| Compound | Symmetry | System | Method | Average DOS within approximately ±0.4 eV of the Fermi level [states/eV per atom] |
|---|---|---|---|---|
| tetragonal HfN₄TiZr₂ | I-4m2 | neutral antisite hafnium on the titanium sublattice, calculated in a cell of 32 atoms | r²SCAN+rVV10 | 0.362 |
| Sn2GeSi | P63mc | Bi substituting for Sn (next to 1 Ge and 3 Sn), 1 in 16 | r²SCAN+SOC | 0.246 |